Ce2 Gd1 Rb5 S8 (No. 8) by r²SCAN+rVV10 (remark: the magnetic order is undecided) -> largest atomic moment 6.97 μB, magnetisation 0.06 T, lead of parallel spins over the best other order -1 meV per magnetic atom
Be1 Cd2 Mg1 S4 (210) surface (No. 31) by r²SCAN -> surface energy 0.5 J/m2